Calculated properties

Q: What does PET-OMAD-S+D3(BJ) (machine-learned potential) give for Zr4SnS7Se3 (P3m1) (remark: without LO-TO splitting)?
A: The top zone-centre optical mode is 347 cm-1.

Task: estimate the r²SCAN result for Mg2GaVO6 (R3) (cell parameters taken from Mg2InVO6).
Answer: computed E_g^dir 2.297 eV